According to LAK on r²SCAN geometries, an H atom (neighbours In at 1.76 Å (which has 5 O); nearest O at 2.57 and 2.78 Å) at an O vacancy holding two H (charge 0; as two H on metals; the missing O was bonded to 2 Ga and 1 Zn; nearest metals Ga at 1.7 Å, Ga at 1.9 Å, Zn at 3.4 Å, In at 3.9 Å and Ga at 4.1 Å) in amorphous InGaZnO4 of low density (5.24 g/cm³) (remark: such values missed their lab check, which had only other elements; a learned potential made the glass) has a quadrupole coupling C_Q of ²H of 0.060 MHz and a field-gradient asymmetry η of 0.06.